Calculated properties

Crystal; Space group; Case; Theory; Remark; Result
in-plane Te divacancy in free-standing monolayer 2H-MoTe2; -; -; rev-vdW-DF2; -; favoured charge state q for EF in the middle of the gap 0.00 e
amorphous InGaZnO4 generated with a cooling rate of 270 K/ps; -; "Zn atom (bonded to 3 O; to 4 O without the defect; 2.58 Å from the defect) at an O vacancy (charge 0; the missing O was bonded to 1 In, 1 Ga and 2 Zn; nearest metals Ga at 1.7 Å, In at 1.8 Å, Zn at 2.5 Å, Zn at 2.6 Å and Ga at 3.4 Å)"; LAK on r2SCAN geometries; "such values missed their lab check; a learned potential made the glass"; ⁶⁷Zn quadrupole coupling C_Q (eQV_zz/h) 58.9 MHz
tantalum disilicide; P6222; Ni dissolved, chemical-potential range limited by precipitation of the pure elements or by vacancies forming spontaneously, without other compounds as competing phases; optB86b-vdW on r2SCAN geometries; not checked against measurements; "Q_int (equilibrium, Ta-rich, from the most stable site) 3.61 eV; Q_int (equilibrium, Si-rich, from the most stable site) 2.93 eV"
clean m-HfO2(-111); -; one impact of a neutral 15 eV Ar atom, incident along the normal, aimed at a point 0.1 Å from the highest Hf atom, on a line that passes 1.69 Å from O at the top and 0.10 Å from Hf 0.9 Å below the top, slab at 0 K, depths below the host's highest atom, negative above it; r2SCAN molecular dynamics; one trajectory, not a mean; "potential energy change ΔV at 1.3 fs along the trajectory -0.02 eV; potential energy change ΔV at 8.9 fs along the trajectory -0.04 eV; potential energy change ΔV at 16.6 fs along the trajectory 0.05 eV; potential energy change ΔV at 24.3 fs along the trajectory 0.86 eV; potential energy change ΔV at 32.7 fs along the trajectory 7.08 eV; potential energy change ΔV at 38.4 fs along the trajectory 12.52 eV"
the gas-phase dissociation TiCpBr3⁻ → TiBr3 + Cp⁻; -; -; ωB97M-V//ωB97X-D3(BJ); not checked against measurements; energy of dissociation at 0 K 3.85 eV
W–CH2 bond cleavage in adsorbed W(CH2), giving W* + CH2*, on W(110); -; -; harmonic transition-state theory on RPBE//rev-vdW-DF2; -; "decadic logarithm of the forward rate coefficient in s⁻¹ at 200 °C 10.4; decadic logarithm of the forward rate coefficient in s⁻¹ at 300 °C 10.8; decadic logarithm of the forward rate coefficient in s⁻¹ at 400 °C 11.1; log10 of the reverse rate coefficient in s⁻¹ per surface site at 300 °C, for unit coverages of the reacting species 7.2"
the gas-phase dissociative electron attachment e⁻ + SiF2Cl2 → SiF2Cl + Cl⁻; -; -; CCSD(T)//ωB97X-D3(BJ); not checked against measurements; thermodynamic threshold (T = 0 K) 1.42 eV
Cu; Fm-3m; free-standing 4.05 nm thick (110) film, 32 atomic layers, 300 K, current along [001]; RPBE on rescaled r2SCAN geometries; not checked against measurements; "Sharvin conductance per unit width with EF shifted by -0.2 eV 47.5 G₀/nm; Sharvin conductance per unit width with EF shifted by -0.1 eV 48.0 G₀/nm; Sharvin conductance per unit width with EF shifted by +0.1 eV 48.8 G₀/nm; Sharvin conductance per unit width with EF shifted by +0.2 eV 48.8 G₀/nm"
dissociative electron attachment to gas-phase SeOF3 yielding SeOF2⁻ + F; -; -; r2SCAN-D4//ωB97X-D3(BJ); not checked against measurements; thermodynamic threshold (T = 0 K) -0.88 eV
Sc(CH3C(O)CHC(CH2)O)(acac) adsorbed on Al/Sc-terminated Al3Sc(111); -; acac: acetylacetonate; rev-vdW-DF2; -; "nearest-neighbour Sc_ads–Al_surf distance 2.88 angstrom; shortest bond from adsorbate Sc to surface Sc 3.66 angstrom; nearest-neighbour C_ads–Sc_surf distance 2.44 angstrom; nearest-neighbour O_ads–Sc_surf distance 2.21 angstrom; nearest-neighbour C_ads–Al_surf distance 2.30 angstrom; nearest-neighbour O_ads–Al_surf distance 1.86 angstrom"
clean Ru(0001) surface; -; "RuO4 adsorbed on a full inhibitor layer of butylamine (bound by BuNH2 → C4H10N* + ½ H2; 2.5 per nm²), less one molecule per cell,, cell footprint 1.57 nm², gas pressure set to 10 Pa"; transition-state theory on r2SCAN+rVV10; "not checked against measurements; a better pose may have been missed; the adsorbed precursor has a lower state, perhaps behind a barrier; with estimated vibrations"; log10 of the equilibrium site occupancy (fraction of sites) by the intact molecule at 250 °C, neglecting reactions 0.0
single gas-phase pair of neutral O and Ir atoms; -; lowest-lying state found, measured from the free-atom dissociation limit; scalar-relativistic Hartree-Fock; not checked against measurements; "interaction energy at a separation of 0.5 Å 916.6 eV; interaction energy at a separation of 0.6 Å 496.9 eV; interaction energy at a separation of 0.7 Å 273.0 eV"
bare α-Al2O3(0001); -; ordered monolayer of the phosphonic acid C8H19O3P (R-PO(OH)2 → RPO3H* + H*, R = octyl, H* on a surface anion), 2.56 molecules per nm², 1 per cell; rev-vdW-DF2; "this kind of calculation missed its lab check; such changes were mostly too negative; protons moved, so the layer isn't quite the equation's product; includes a rearrangement of the surface"; coating-induced vacuum level shift without band bending -0.38 eV
reaction Ru(chd)(CO)* → Ru(chd)* + CO* on Ru/Si-terminated CsCl-type RuSi(110); -; chd: 1,3-cyclohexadiene; harmonic transition-state theory on RPBE//rev-vdW-DF2; -; "decadic logarithm of the forward rate coefficient in s⁻¹ at 200 °C 4.5; decadic logarithm of the forward rate coefficient in s⁻¹ at 300 °C 6.0; decadic logarithm of the forward rate coefficient in s⁻¹ at 400 °C 7.0; log10 of the reverse rate coefficient in s⁻¹ per surface site at 300 °C, for unit coverages of the reacting species 5.3"
the reaction SiCl3N(C(CH3)(NCH(CH3)2))(CH(CH3)2)* → SiCl2N(C(CH3)(NCH(CH3)2))(CH(CH3)2)* + Cl* on Si-terminated NiSi2(111); -; -; optB88-vdW//rev-vdW-DF2; "not checked against measurements; a lower, chelated state may have been missed"; ΔE of reaction with adsorbates at infinite separation -1.09 eV
dissociation of adsorbed MoOI2 into MoOI* and I* on Si-terminated t-MoSi2(112) (tetragonal); -; -; r2SCAN+rVV10//rev-vdW-DF2; this method puts whole depositions too far uphill; ΔE of reaction with adsorbates at infinite separation -0.40 eV
unsupported 8-cation-layer Hf0.5Zr0.5O2 (110) slab cleaved from the monoclinic P21/c phase; -; 2×1 slab model, Hf and Zr on alternating atomic planes, nothing adsorbed; r2SCAN+rVV10; not checked against measurements; "CN_eff (cation layer 7 from the higher-E_vac side) 6.5; CN_eff (cation layer 8 from the higher-E_vac side) 5.3"
the aqueous equilibrium [TaO(C2H4NO2)(OH)2(H2O)] + C2H5NO2 ⇌ [TaO(C2H4NO2)2(OH)(H2O)] + H2O; -; ligand, in any protonation state: glycinate; ωB97M-V/SMD//B3LYP-D4 with 12 explicit outer waters; not checked against measurements, and ωB97M-V/SMD's mean absolute error on binding constants is 1.8 log units; "log K at 25 °C 0.3; ΔrG° at 25 °C -1.8 kJ mol⁻¹"
bare Co(0001); -; N atom (bonded to H and 2 C, and to Co of the surface) of intact adsorbed pyrrole, coverage 1.19 per nm²; RPBE ΔSCF on r2SCAN+rVV10 geometries; not checked against measurements; core-level N 1s binding-energy shift (relative to N bonded to H and 2 C in gaseous pyrrole, after adding the adsorbate-free surface's work function) -1.21 eV
hexagonal boron nitride; -; K(i); r2SCAN+rVV10; a lower state may be missing; "N_unpaired (q = +1) 0.0; N_unpaired (q = 0) 1"
Na–Na pair (neutral atoms, isolated); -; lowest-lying state found, measured from the free-atom dissociation limit; scalar-relativistic ωB97M-V; not checked against measurements; "interaction energy at a separation of 1.4 Å 5.644 eV; interaction energy at a separation of 1.5 Å 3.802 eV; interaction energy at a separation of 1.6 Å 2.597 eV; interaction energy at a separation of 1.8 Å 1.181 eV; interaction energy at a separation of 2 Å 0.386 eV; interaction energy at a separation of 2.2 Å -0.121 eV"
a-InGaZnO (In:Ga:Zn = 1:1:2); -; "O atom (bonded to 2 Ga and 1 Zn; 2.98 Å from the defect) at interstitial H (charge -1; as a hydroxyl; nearest metals Ga at 2.3 Å, Zn at 2.4 Å, Zn at 2.5 Å, Ga at 2.6 Å and In at 2.8 Å)"; HSE06 on r2SCAN geometries; "such values missed their lab check; a learned potential made the glass; metals trap two of the electrons, and in HSE06 such forms are almost never as stable as charge +1; includes a lasting rearrangement of the glass"; ¹⁷O quadrupole coupling constant (C_Q) -4.55 MHz
orthorhombic nickel monosilicide; Pnma; Pd(Ni); RPBE; not checked against measurements; "P_min, lowest principal value of the elastic dipole tensor Pij (P > 0 for expansion) 5.7 eV; middle principal value of the elastic dipole tensor Pij (positive = expands the crystal) 5.9 eV; largest principal value of the elastic dipole tensor (positive for lattice expansion) 6.6 eV"
amorphous SiO2 of ordinary density, built by bond switching; -; one CO molecule, at one cell's bottleneck, in a ring of 7 Si and 7 O atoms, centred 2.36 Å from the nearest atom of the undisturbed glass, closest contact C to O 2.57 Å; r2SCAN+rVV10; the glass is a bond-switching model; "hop length d over the migration barrier 6.8 angstrom; max net atomic shift over the hop (glass atoms only) 0.2 angstrom; hopping barrier for that one jump from its shallower minimum, using coarser settings 0.49 eV; barrier height of that single hop above the lower of its two minima, at coarser numerical settings 0.71 eV"